First-principles data

Crystal; System; Functional; Remark; ΔE‡_elec(gas) contribution to ΔG‡ (25 °C) [kJ/mol]; Continuum solvation contribution to the Gibbs energy of activation at 25 °C [kJ/mol]; Contribution of the zero-point energy change to the free energy of activation at 25 °C [kJ/mol]; Thermal enthalpy term ΔH‡_therm of the Gibbs energy of activation at 25 °C [kJ/mol]; Activation entropy term −TΔS‡ at 25 °C [kJ/mol]
Sc-O hydrolysis step in acidic wet etching of Sc2O3 (modeled by the Sc(OH)2(H2O)-OSc(OH)2(H2O) cluster) with aqueous H3O⁺; 3 further explicit waters, etchant at 1 mol/L, hydrolysis; ωB97M-V/SMD//B3LYP-D4; "this method missed its lab check; the metal has fewer neighbors than in many solids, so may react far more easily than its film; the metal may hold too few waters; ωB97M-V's barriers on metals are below measured ones; forms with a further bridge, which can be much lower, were left out"; 45.6; -0.2; 7.3; -9.3; 21.3
Ga–P bond cleavage in Ga(OH)2(H2O)-PH2 (a cluster model of GaP) by HF in aqueous solution; 2 further explicit waters, etchant at 1 mol/L, a path on which the metal first binds the new group; ωB97M-V/SMD//B3LYP-D4; "this method missed its lab check; the metal has fewer neighbors than in many solids, so may react far more easily than its film; the metal may hold too few waters; ωB97M-V's barriers on metals are below measured ones"; 88.5; -8.3; -12.2; -2.2; 4.6
Al–N bond cleavage in [Al(OH)3–NH2]⁻ (a cluster model of AlN in alkaline solution) by aqueous OH⁻; 3 further explicit waters, etchant at 1 mol/L, hydrolysis; ωB97M-V/SMD//B3LYP-D4; "this method missed its lab check; continuum solvation is poor at so high a charge; the metal has fewer neighbors than in many solids, so may react far more easily than its film; the metal may hold too few waters; ωB97M-V's barriers on metals are below measured ones"; 87.0; -76.5; -3.9; -0.2; 0.0
hydrolysis of the Si–O bond in the SiO2 cluster model Si(OH)3-OSiF3 by H2O in aqueous solution; 3 further explicit waters, in pure water, associative path; ωB97M-V/SMD//B3LYP-D4; this method missed its lab check; 17.5; -5.3; 9.9; -4.7; 56.1
H3PO4-mediated Si–N bond cleavage in the Si(NH2)2(OH)-NHSiH3 cluster model of SiN_x in water; 3 further explicit waters, etchant at 1 mol/L, associative path; ωB97M-V/SMD//B3LYP-D4; "this method missed its lab check; probably overstates the barrier, as another protonated group would leave first; ωB97M-V's Si-N barriers are far below those from measured etch rates"; 83.0; -19.0; -12.7; -3.3; 7.8
the aqueous cleavage of the Si-O bond of Si(OSiH3)2(OH)-OH (a cluster model of SiO2) by HF with H3O⁺; 3 further explicit waters, etchant at 1 mol/L, its parts already together, associative path; ωB97M-V/SMD//B3LYP-D4; this method missed its lab check; -29.0; 15.3; 17.7; -4.1; 66.6
Si–O bond cleavage in the silicon oxynitride cluster model Si(NHSiH3)2(OH)-OSiH3 by OH⁻ in aqueous solution; 3 further explicit waters, etchant at 1 mol/L, associative path; ωB97M-V/SMD//B3LYP-D4; this method missed its lab check; 20.6; 26.5; -8.1; -0.6; 0.5
the aqueous cleavage of the Ga-O bond of Ga(OH)F(H2O)-OGa(OH)2(H2O) (a cluster model of Ga2O3) by OH⁻; 3 further explicit waters, etchant at 1 mol/L, hydrolysis; ωB97M-V/SMD//B3LYP-D4; "this method missed its lab check; the metal has fewer neighbors than in many solids, so may react far more easily than its film; the metal may hold too few waters; ωB97M-V's barriers on metals are below measured ones; forms with a further bridge, which can be much lower, were left out"; 18.0; 4.3; -2.4; -2.7; 5.6
the aqueous cleavage of the Ge-Si bond of Ge(SiH3)(OH)2-SiH3 (a cluster model of SiGe) by F⁻; 4 further explicit waters, etchant at 1 mol/L, associative path; ωB97M-V/SMD//B3LYP-D4; "this method missed its lab check; ωB97M-V's barriers for Ge and SiGe are far above those from measured etch rates"; -4.7; 88.4; -8.9; -2.9; 60.8
H3PO4-mediated Si–N bond cleavage in the Si(OH)3-NH2 cluster model of SiN_x in water; 4 further explicit waters, etchant at 1 mol/L, associative path; ωB97M-V/SMD//B3LYP-D4; "this method missed its lab check; ωB97M-V's Si-N barriers are far below those from measured etch rates"; -0.5; 37.4; -12.3; 2.3; -5.5
reaction in which H2O2 in water oxidizes the silicon–germanium bond of the SiGe model cluster SiH(SiH3)2-GeH3; 3 further explicit waters, etchant at 1 mol/L, multistep oxidation; ωB97M-V/SMD//B3LYP-D4; "this method missed its lab check; ωB97M-V's barriers for Ge and SiGe are far above those from measured etch rates"; 76.3; 8.7; -3.4; -2.2; 58.2
aqueous GeF3-SnH3 + F⁻ reaction (Ge–Sn cleavage, GeSn cluster model); 3 further explicit waters, etchant at 1 mol/L, associative path; ωB97M-V/SMD//B3LYP-D4; this method missed its lab check; 127.0; 0.4; -8.5; -2.1; 0.3
the aqueous cleavage of the Si-O bond of Si(CH3)2F-OSiH3 (a cluster model of a low-k organosilicate) by HF with H3O⁺; 3 further explicit waters, etchant at 1 mol/L, its parts already together, direct path with no adduct; ωB97M-V/SMD//B3LYP-D4; "this method missed its lab check; a lower path may exist"; 10.3; 11.2; 11.7; -1.2; 55.5
hydrolysis of Si(OH)3–OSiF3 (a cluster mimicking SiO2) at the Si–O bond promoted by H3PO4(aq); 3 further explicit waters, etchant at 1 mol/L, associative path; ωB97M-V/SMD//B3LYP-D4; this method missed its lab check; -31.0; 32.7; 13.0; -6.7; 70.6
aqueous Si-Si cleavage reaction between HF and the Si(OH)3-SiH3 cluster model of silicon; 2 further explicit waters, etchant at 1 mol/L, associative path; ωB97M-V/SMD//B3LYP-D4; this method missed its lab check; 55.8; -27.4; 5.7; -1.8; 50.7
the aqueous cleavage of the Si-N bond of Si(NHSiH3)3-NH2 (a cluster model of silicon nitride) by H2PO4⁻; 3 further explicit waters, etchant at 1 mol/L, associative path; ωB97M-V/SMD//B3LYP-D4; "this method missed its lab check; ωB97M-V's Si-N barriers are far below those from measured etch rates"; -109.5; 70.4; 17.7; -1.9; 60.2
NH3-mediated Si–N bond cleavage in the Si(NH2)2(OH)-NHSiH3 cluster model of SiN_x in water; 3 further explicit waters, etchant at 1 mol/L, associative path; ωB97M-V/SMD//B3LYP-D4; "this method missed its lab check; ωB97M-V's Si-N barriers are far below those from measured etch rates"; 69.4; -52.1; 11.8; -8.2; 70.5
In–Sb bond cleavage in In(OH)2(H2O)-SbH2 (a cluster model of InSb) by HCl in aqueous solution; 3 further explicit waters, etchant at 1 mol/L, its parts already together, a path on which the metal first binds the new group; ωB97M-V/SMD//B3LYP-D4; "this method missed its lab check; the metal has fewer neighbors than in many solids, so may react far more easily than its film; the metal may hold too few waters; ωB97M-V's barriers on metals are below measured ones"; 181.0; -41.4; -13.4; -3.4; 10.6
Si–C bond cleavage by H3PO4 in the low-k organosilicate cluster model SiF3-CH3 in aqueous solution; 3 further explicit waters, etchant at 1 mol/L, associative path; ωB97M-V/SMD//B3LYP-D4; this method missed its lab check; 35.8; 64.0; 1.4; -4.6; 64.5
aqueous reaction Si(OH)3-NHSiH3 + HF + CH3COOH (Si–N cleavage, silicon nitride cluster model); 3 further explicit waters, etchant at 1 mol/L, its parts already together, associative path; ωB97M-V/SMD//B3LYP-D4; "this method missed its lab check; ωB97M-V's Si-N barriers are far below those from measured etch rates"; -42.3; 12.2; 11.2; -0.5; 55.5
reaction Si(SiH3)(OH)2-SiH3 + NH2O⁻ (Si-Si cleavage, aqueous, Si cluster model); 3 further explicit waters, etchant at 1 mol/L, associative path; ωB97M-V/SMD//B3LYP-D4; this method missed its lab check; 40.3; -10.7; -2.8; -2.7; 8.1
the aqueous cleavage of the Si-Si bond of SiH(SiH3)F-SiH3 (a cluster model of silicon) by OH⁻; 3 further explicit waters, etchant at 1 mol/L, associative path; ωB97M-V/SMD//B3LYP-D4; "this method missed its lab check; rough, as its top isn't a saddle"; -46.5; 17.3; 10.7; -1.0; 53.8
In-N hydrolysis step in acidic wet etching of InN (modeled by the In(OH)2(H2O)-NH2 cluster) with aqueous H3O⁺; 3 further explicit waters, etchant at 1 mol/L, hydrolysis; ωB97M-V/SMD//B3LYP-D4; "this method missed its lab check; the metal has fewer neighbors than in many solids, so may react far more easily than its film; the metal may hold too few waters; ωB97M-V's barriers on metals are below measured ones"; 31.3; 17.9; -2.5; -0.1; 0.8
Si–O bond cleavage in Si(OH)3-OSiH3 (a cluster model of SiO2) by H2SO4 in aqueous solution; 3 further explicit waters, etchant at 1 mol/L, its parts already together, associative path; ωB97M-V/SMD//B3LYP-D4; this method missed its lab check; -22.7; 18.1; 11.6; -2.0; 60.8
aqueous cleavage of the Zn-O bond of Zn(OH)(H2O)2-OSn(OH)3 (a cluster model of an oxide of In, Ga, Zn or Sn, such as IGZO or ITO) by H2O2 (keeping its O-O bond); 3 further explicit waters, etchant at 1 mol/L, a path on which the metal first binds the new group; ωB97M-V/SMD//B3LYP-D4; "this method missed its lab check; the metal has fewer neighbors than in many solids, so may react far more easily than its film; the metal may hold too few waters; ωB97M-V's barriers on metals are below measured ones; forms with a further bridge, which can be much lower, were left out"; 29.5; -7.8; -2.7; -1.8; 4.5
the aqueous cleavage of the Ga-As bond of Ga(OH)2(H2O)-AsH2 (a cluster model of GaAs) by acid hydrolysis with H3O⁺; 1 further explicit water, etchant at 1 mol/L, hydrolysis; ωB97M-V/SMD//B3LYP-D4; "this method missed its lab check; the metal has fewer neighbors than in many solids, so may react far more easily than its film; the metal may hold too few waters; with so few waters the separated reactants lie too high, so the etchant seems too reactive; ωB97M-V's barriers on metals are below measured ones"; 196.3; -105.7; -16.1; 0.7; -2.2
aqueous cleavage of the Si-H bond of Si(NH2)3-H (a cluster model of hydrogen-rich nitride or polysilazane) by water; 3 further explicit waters, in pure water, associative path; ωB97M-V/SMD//B3LYP-D4; "this method missed its lab check; probably overstates the barrier, as another protonated group would leave first"; 60.0; 11.0; 5.0; -8.9; 21.8
reaction Si(SiH3)2(OH)-SiH3 + HF2⁻ (Si-Si cleavage, aqueous, Si cluster model); 6 further explicit waters, etchant at 1 mol/L, associative path; ωB97M-V/SMD//B3LYP-D4; this method missed its lab check; 14.5; 25.8; -3.9; 3.6; 44.8
Si–O bond cleavage in SiF3-OSi(OH)3 (a cluster model of SiO2) by HCl in aqueous solution; 3 further explicit waters, etchant at 1 mol/L, its parts already together, associative path; ωB97M-V/SMD//B3LYP-D4; this method missed its lab check; -30.5; 36.0; 9.8; 0.0; 56.2
the aqueous cleavage of the Si-Ge bond of SiH2(OH)-Ge(SiH3)3 (a cluster model of SiGe) by HF2⁻; 3 further explicit waters, etchant at 1 mol/L, associative path; ωB97M-V/SMD//B3LYP-D4; "this method missed its lab check; rough, as its top isn't a saddle; ωB97M-V's barriers for Ge and SiGe are far above those from measured etch rates"; 11.2; -4.2; 5.6; 3.5; 46.0
rupture of the silicon–chlorine bond in Si(OSiH3)(OH)2-Cl (a molecular model of SiO2 with residual chlorine) by the OH⁻ ion in aqueous medium; 3 further explicit waters, etchant at 1 mol/L, direct path with no adduct; ωB97M-V/SMD//B3LYP-D4; this method missed its lab check; 49.6; -11.0; 1.5; -2.7; 7.9
the aqueous cleavage of the Si-Si bond of SiH2(OH)-SiH2CH3 (a cluster model of carbon-doped silicon) by HF2⁻; 3 further explicit waters, etchant at 1 mol/L, associative path; ωB97M-V/SMD//B3LYP-D4; this method missed its lab check; -52.3; 80.0; 7.0; -2.4; 57.1